Calculated properties

PET-OMat-S (machine-learned potential) predicts that L12 Au₃Ni (space group No. 221) has an enthalpy of formation of 0.07 eV atom⁻¹.

GGA-PBEsol gives ordered Sc₀.₆₂₅Ga₀.₃₇₅N (space group No. 47) an enthalpy of formation of -1.29 eV atom⁻¹.